r2SCAN+rVV10 run on Fddd TiGe2(001) on R-3c Ga2O3(0001), fit 2 (remark: this method failed a lab check: work of separation) finished: interface separation energy = 1.51 J/m^2